unsupported (011) nanosheet comprising 8 cationic layers of orthorhombic Pca21-ZrO2, 38 Å² surface cell with NH occupying 1 of the O sites on each side, polar along [001], faces identified by polarization as cut
functional: one-shot HSE06 on r2SCAN+rVV10 orbitals and geometries
remark: not checked against measurements; the film left that phase as it relaxed, and what it became depends on the search; sensitive to the arrangement of H; the k-mesh can miss a band edge
ionization potential of the positively poled surface: 6.10 eV
IE of the P⁻ face: 6.10 eV
electron affinity (EA) on the face with positive polarisation charge: 1.32 eV
electron affinity of the negative polar surface: 1.32 eV
calculated bandgap energy (counting any surface states): 4.8 eV

(112) twin grain boundary in MnP-structure NiSi
functional: DFT (r2SCAN)
distance from the centre of the largest interstitial void to the nearest atomic nucleus: 2.06 Å

bare α-Al2O3(0001), band of the umbrella of CH3 bonded to Si (3 modes per cell) at the reacting site after the step SiMe3(NMe2) → SiMe3* + NMe2*, 1.4 nm² cell
functional: DFT-PBEsol
remark: such values missed their lab check in r2SCAN+rVV10; the product may have lower forms
mean harmonic wavenumber weighted by IR intensity: 1197 cm^-1

amorphous In-Ga-Zn-O (In:Ga:Zn = 1:3:6), O atom (bonded to 2 Ga and 2 Zn at 1.90 to 2.21 Å), quenched sample no. 4, free of defects
functional: DFT (r2SCAN)
remark: such values missed their lab check; a learned potential made the glass
nuclear quadrupole coupling constant C_Q of ¹⁷O: 4.19 MHz
quadrupolar asymmetry: 0.67

gaseous Pt(EtCp)Me3
functional: ωB97M-V//PBE0-D3(BJ)
multiplicity (2S + 1) of the ground state: 1

amorphous In-Ga-Zn-O (In:Ga:Zn = 2:1:2), O atom (bonded to 2 Ga and 1 Zn; 3.61 Å from the defect) at an O vacancy (charge +2; the missing O was bonded to 1 In and 2 Ga; nearest metals Ga at 2.6 Å, In at 2.7 Å, Ga at 2.8 Å, Zn at 3.3 Å and Ga at 3.3 Å)
functional: DFT (r2SCAN)
remark: such values missed their lab check; a learned potential made the glass
nuclear quadrupole coupling constant C_Q of ¹⁷O: 4.37 MHz
quadrupolar asymmetry: 0.41

clean C54-TiSi2(001) slab, C atom (bonded to H and 2 C, and to Ti of the surface; one of 4 alike) of intact adsorbed CoCp2, 0.64 nm⁻² coverage
functional: r2SCAN+rVV10
remark: the thin slab distorts; the surface is metastable, as it has a lower form; partly dissociated, with a bond stretched by over 18%
C–H bond length: 1.08 Å
lower end of the C–C bond-length range: 1.41 Å
maximum C–C bond length: 1.43 Å
bond length between adsorbate C and surface Ti: 2.39 Å
vertical distance above the highest heavy atom of the adsorbate-free surface: 2.7 Å

a-Ga2O3, O atom (bonded to 3 Ga; 3.00 Å from the defect) at an O vacancy holding one H (charge -1; as H on metal; the missing O was bonded to 3 Ga; nearest metals Ga at 1.3 Å, Ga at 1.8 Å, Ga at 2.5 Å, Ga at 3.0 Å and Ga at 3.1 Å)
functional: HSE06 on r2SCAN geometries
remark: such values missed their lab check; a learned potential made the glass; metals trap two of the electrons, and in HSE06 such forms are almost never as stable as charge +1
nuclear quadrupole coupling constant C_Q of ¹⁷O: 4.66 MHz

unsupported (-111) nanosheet comprising 5 cationic layers of m-Hf0.5Zr0.5O2 (P21/c), Hf/Zr alternating plane by plane, after adsorption of 1 HCl per side per 44 Å² cell
functional: r2SCAN on r2SCAN+rVV10 geometries
remark: not checked against measurements; sensitive to the arrangement of H
magnitude of the vacuum-level step across the film: 0.02 eV

IrH(PF3)(a) → IrH(a) + PF3(a) on the iridium (111) surface
functional: RPBE//rev-vdW-DF2
remark: an earlier saddle may be higher
transition-state energy relative to the adsorbed reactant: 1.02 eV

zinc blende gallium(III) phosphide (F-43m), V_{Ga}-V_{P} complex, charge state +1, total spin 1/2, point group approx. Cs
functional: r2SCAN on HSE06 geometries
total spin population on the Ga atoms: 0.08 electrons
total spin population on the P atoms: 0.92 electrons

the gas-phase reaction Mg(iBu)2 → MgH(iBu) + Me2C=CH2
functional: PBE0-D3(BJ)
remark: not checked against measurements
reaction enthalpy at 298 K: 95.7 kJ/mol
reaction entropy at a temperature of 298 K and a pressure of 1 bar: 172 J/(mol K)

Al-doped rutile TiO2 with 2 Al replacing Ti and 1 O vacancy per 16 formula units, lowest-energy ordering sampled, (100) thin film, biaxial misfit strain of +1%, P1 structure, undistorted rutile axes, clamped single domain at 0 K
functional: DFT (LDA)
remark: the same calculation in r2SCAN+rVV10 missed its lab check; the rutile cell can't hold a distortion that may lower it; the cell is polar, so this may be a frozen ferroelectric's response; undoped rutile TiO2 comes out much too soft
average static permittivity ⟨εs⟩: 341
static out-of-plane permittivity: 87.7
static dielectric constant along a: 88.2
zero-frequency dielectric constant for E ∥ b: 101
static permittivity εc: 830

one Hf atom on free-standing pristine monolayer GaSe
functional: r2SCAN+rVV10
remark: not checked against measurements; the highest hop lies on one face, not in the crossing; assumes that the spin changes freely; a lower state that displaces an atom of the sheet isn't counted
penetration barrier through the sheet from the most stable site: 2.68 eV

SiF4* → SiF3* + F* on Ru(0001)
functional: harmonic transition-state theory on r2SCAN+rVV10//rev-vdW-DF2
remark: the same calculation in rev-vdW-DF2 missed its lab check on barriers; DFT didn't follow the whole path
200 °C forward rate constant, log10(k/s⁻¹): 6.5
300 °C forward rate constant, log10(k/s⁻¹): 7.5
400 °C forward rate constant, log10(k/s⁻¹): 8.1
log₁₀(k_−1/s⁻¹), reverse step, per site with θ = 1 for each reacting adsorbate, T = 300 °C: 6.4
log10 of the reactive sticking coefficient at 300 °C: -4.7

dried amorphous SiO2 surface exposing strained Si sites (free OH density 1.4 nm⁻²), reaction O-H* + Ru(tmm)(CO)3 → O-Ru(CO)3(tmm·H)* (Ru(tmm)(CO)3 = tricarbonyl(trimethylenemethane)ruthenium) at a full inhibitor layer of aniline (bound by aniline → C6H6N* + H*; 1.4 per nm²), A = 1.45 nm² per cell
functional: optB88-vdW//r2SCAN+rVV10
remark: not checked against measurements; a higher saddle may lie on the way; an unconfirmed saddle; one patch of a glass that a learned potential made; the slab has a lower form
apparent activation energy relative to the separated reactants: 0.31 eV
activation barrier relative to the adsorbed state: 1.17 eV
change in transition-state energy on inhibition, inhibited minus uninhibited, most favourable site on each surface: 0.36 eV